{"formula": "Sr₂HfSnO₆", "sg": "C2/m", "xc": "r2SCAN", "unit cell dimension a [Å]": 9.943, "unit-cell parameter b [Å]": 5.752, "cell length c [Å]": 5.779, "volumetric mass density [g/cm^3]": 7.015, "average nearest-neighbor distance [Å]": 2.154, "lattice parameter β (conventional cell) [deg]": 125.5}
{"formula": "Ga₃PAs₂", "sg": "Cm", "case": "-1.2% [001] uniaxial strain", "xc": "PBE", "theoretical bandgap [eV]": 0.64}